Calculated properties

Q: What does rVV10 give for monoclinic Sn2SSe3 (space group Cm, monoclinic)?
A: The calculated band gap is 0.94 eV.